Calculated properties

Calculations on RbCuTiN₂ (P4̄m2, No. 115) (+1.5% uniaxial strain along [100]) with r2SCAN meta-GGA yield a hole effective mass mh* harmonically averaged over directions of 1.345 mₑ, a total energy per atom referenced to zero strain of 1.650 meV/atom and a σ_uniaxial (tensile > 0) of 2.209 GPa.

With vdW-DF-cx, we obtain for a two-dimensional (2D) nanosheet of BiSbTe₃ (+1% biaxial strain in its plane) a total energy per atom referenced to zero strain of 1.706 meV/atom and an avg. in-plane σ2D (tension > 0) of 0.734 N/m.